DFT results

Compound; Space group; Case; Functional; Remark; Result
Hf₂PdSi₂(100); Immm; 3.8-Å-thick slab; LDA; -; N(E) within ~0.2 eV of E_F 0.923 states/eV per atom
CuTe₂Zr₆(10-10); P-62m; 6.6-Å-thick slab; optPBE-vdW; -; N(E) within ~0.2 eV of E_F 1.527 states/eV per atom
Mo2Ru4CuAl; R-3m; (11-20) surface, 8.5 Å film; r2SCAN; -; N(E) within ~0.2 eV of E_F 0.619 states/eV per atom
BaNi₂Si; -; (100) slab, thickness ~10 Å, Ca replacing the outermost Ba atoms; optPBE-vdW; -; N(E) within ~0.2 eV of E_F 0.537 states/eV per atom
LaRhSi₂(001); Cmcm; 6.3-Å-thick slab; rev-vdW-DF2; -; N(E) within ~0.2 eV of E_F 0.553 states/eV per atom
I₆Na₂Tc; R-3; ultrathin sheet, 3 ML; r2SCAN; -; N(E) within ~0.2 eV of E_F 1.190 states/eV per atom
AgS₂(001); Pa-3; 9.2-Å-thick slab; PBEsol; -; N(E) within ~0.2 eV of E_F 0.572 states/eV per atom
Al₃Rh₂Ti; -; (110) slab, thickness t ≈ 8 Å (ordered-cell indices), Cu substitution at the outermost Al sites; r2SCAN; -; N(E) within ~0.2 eV of E_F 0.818 states/eV per atom
C₄NbTa₂Ti(110); P4mm; 8.8-Å-thick slab; r2SCAN; -; N(E) within ~0.2 eV of E_F 0.293 states/eV per atom
VCoNi2Si5; Imm2; (010) surface, 7.6 Å film; vdW-DF3-opt1; -; N(E) within ~0.2 eV of E_F 0.428 states/eV per atom
Ni3Sn2; R-3m; (10-11) surface, 4.4 Å film; HSE06; -; N(E) within ~0.2 eV of E_F 0.726 states/eV per atom
HfSe₆SnTa; Cm; ultrathin sheet, 1L nanosheet; r2SCAN+D3(BJ); -; N(E) within ~0.2 eV of E_F 0.233 states/eV per atom
As₂BaHf(11-20); R-3m; 10.0-Å-thick slab; LDA; -; N(E) within ~0.2 eV of E_F 0.285 states/eV per atom
Mg2PdAu6; C2/m; (010) surface, 5.9 Å film; rev-vdW-DF2; -; N(E) within ~0.2 eV of E_F 0.402 states/eV per atom
Rh₂V; -; (100) slab, thickness ~10 Å, Pt replacing the outermost Rh atoms; TM; -; N(E) within ~0.2 eV of E_F 1.032 states/eV per atom
InMgSc₃(001); Cmcm; 9.3-Å-thick slab; r2SCAN; -; N(E) within ~0.2 eV of E_F 1.154 states/eV per atom
Sc3Ru3BP2; P-62m; (10-10) surface, 5.6 Å film; r2SCAN+SOC; -; N(E) within ~0.2 eV of E_F 0.603 states/eV per atom
C₃Ta₃W(11-20); R3m; 4.6-Å-thick slab; v2-sregTM; -; N(E) within ~0.2 eV of E_F 0.481 states/eV per atom
Ti2NbCN2; I4/mmm; -; PBEsol; -; "N(E) within ~0.2 eV of E_F 0.344 states/eV per atom; Hill-averaged shear modulus G_H 205.4 GPa; modulus of elasticity (Hill average) 503.0 GPa; single-crystal elastic constant C11 564.0 GPa; single-crystal elastic constant C12 230.5 GPa; single-crystal elastic constant C13 114.9 GPa"
Nb3B2; P4/mbm; -; r2SCAN; -; N(E) within ~0.2 eV of E_F 0.250 states/eV per atom
Sr2RhCuO6; -; (100) film, about 10 Å thick, with S for the outermost O; PBEsol; -; "N(E) within ~0.2 eV of E_F 0.567 states/eV per atom; spin polarization near E_F -35.18 %; largest on-site spin moment 0.813 Bohr magnetons"
AsPt(10-10); P6₃/mmc; 10.1-Å-thick slab; EV93; doubtful; N(E) within ~0.2 eV of E_F 0.566 states/eV per atom
HfPd₂Si₂; I4/mmm; -; sX-LDA; -; N(E) within ~0.2 eV of E_F 0.344 states/eV per atom
Ti2Co3Al; Cmmm; -; N12; -; "N(E) within ~0.2 eV of E_F 0.758 states/eV per atom; spin polarization near E_F 21.64 %; largest on-site spin moment 0.707 Bohr magnetons"